First-principles data

C5H5Br3GaN (P21/c, No. 14) by r2SCAN+D3(BJ) → theoretical smallest direct gap 3.964 eV
Te3Se4 (C2/m, No. 12) by r2SCAN+D4 (remark: doubtful: the gap is so narrow that the bands may be crossed or inverted) → theoretical smallest direct gap 0.205 eV
PtS (P42/m, No. 84) by TASK → theoretical smallest direct gap 0.673 eV; vs lab value: PtS (tetragonal, B17, P42/mmc): optical gap = 0.8 eV (polycrystal)
Na5InF8 (R-3m, No. 166), R-3m symmetry prior to optimization by mTASK → theoretical smallest direct gap 7.816 eV
La2TaNbO8 (C2, No. 5), under biaxial strain of +0.8% in the (100) plane by GW (G₀W₀@HSE06) → theoretical smallest direct gap 6.199 eV
C3H20N4S10 (Fmm2), at 1.5 GPa by PBE0 → theoretical smallest direct gap 3.233 eV
Rb4AgH5 (R-3m), on the lattice of Rb4KH5 by vdW-DF2 → theoretical smallest direct gap 1.380 eV
Ba3SnO5 (P-43m, No. 215), at the lattice parameters of Ba3GeO5 by HSE06 → theoretical smallest direct gap 2.700 eV, shear modulus (Hill average) 19.08 GPa, Young's modulus (Hill average) 53.73 GPa, elastic constant C11 112.8 GPa, elastic constant C12 90.03 GPa, elastic constant C44 27.00 GPa
rock-salt ZnS (Fm-3m) by SCAN (remark: doubtful: the gap is so narrow that the bands may be crossed or inverted) → theoretical smallest direct gap 2.742 eV; vs lab value: ZnS (β, zincblende, F-43m): band gap = 3.84 eV
Na2AlScTe4 (P2/m) by mBEEF → theoretical smallest direct gap 0.782 eV
TiSnS2Se2 (P-3m1, No. 164) by HSE06 → theoretical smallest direct gap 0.678 eV
FrKLaAgCl6 (F-43m) by RS-DDH → theoretical smallest direct gap 6.784 eV, median energy of the optical transitions 12.76 eV
Ag2HgPbS2Te2 (C2, No. 5), [010] axis strained uniaxially by -2% by HSE06 (remark: doubtful) → theoretical smallest direct gap 0.268 eV
BaSnV2O8 (P-3m1, No. 164) by HSE06 → theoretical smallest direct gap 4.931 eV
C6H3Cl3 (C2/c, No. 15), at 4 GPa by HSEsol → theoretical smallest direct gap 4.131 eV, hole mass (harmonic mean over directions) 1.336 m_e
ordered CrS1.5Se0.5 (P3m1, No. 156) by MN15 → theoretical smallest direct gap 2.167 eV
MgSnP2O8 (C2/m, No. 12), under biaxial strain of -1% in the (010) plane by HSE06 → theoretical smallest direct gap 5.030 eV
In3AsS3 (Cm, No. 8), under biaxial strain of -2.25% in the (010) plane by r2SCAN → theoretical smallest direct gap 0.931 eV
zinc-blende BeS, under biaxial strain of +1.5% in the (111) plane by WC → theoretical smallest direct gap 5.287 eV
Al2Se3 (Pna21, No. 33) by HSE06 → theoretical smallest direct gap 1.874 eV, median energy of the optical transitions 6.028 eV; vs lab value: Al2Se3 (defect wurtzite, P63mc): band gap = 3.1 eV (300 K)
C4H4GaI3N2 (P-1, No. 2), under biaxial strain of -3.6% in the (010) plane by optB86b-vdW → theoretical smallest direct gap 2.097 eV
Al5Sb3Se3 (Pmm2, No. 25), [010] axis strained uniaxially by +2.4% by RS-DDH → theoretical smallest direct gap 1.491 eV
NaIn2I3 (Immm, No. 71) by PBEsol → theoretical smallest direct gap 1.651 eV
Ba3ZrTi2O9 (Amm2, No. 38), at 3 GPa by DD-RSH-CAM → theoretical smallest direct gap 4.650 eV
C26H10N4 (P-1, No. 2) by LDA → theoretical smallest direct gap 0.503 eV
KNbO3 (Pm-3m), +0.5% uniaxial strain along [001] by PBEsol → theoretical smallest direct gap 2.146 eV
C9H8BrNS (P-1, No. 2), at 0.5 GPa by vdW-DF-C09 (remark: doubtful: the cells may differ in a second way, such as a distortion that only some of them made, so their differences needn't come from the stated change) → theoretical smallest direct gap 1.863 eV
gamma-Ba4Ta2O9 (P63/m, No. 176), [1-100] axis strained uniaxially by +2.4% by LDA → theoretical smallest direct gap 3.974 eV
SnS2 (R-3m, No. 166), [1-100] axis strained uniaxially by +2.4% by HSE06+D3 → theoretical smallest direct gap 2.304 eV, energy relative to the unstrained cell 4.706 meV/atom, uniaxial stress, positive in tension 2.737 GPa; vs lab value: unstrained SnS2 (CdI2 type, P-3m1): smallest direct gap = 2.88 eV (single crystal, forbidden direct transitions, optical absorption)
NaCuC2 (P4/mmm, No. 123) by r2SCAN0 → theoretical smallest direct gap 3.102 eV, median energy of the optical transitions 6.831 eV
La2AlLuO6 (Pm, No. 6) by r2SCAN → theoretical smallest direct gap 3.968 eV
Pt4TiSSe9 (P3m1, No. 156), at the lattice parameters of Hf4TiSSe9 by r2SCAN+rVV10 → theoretical smallest direct gap 0.378 eV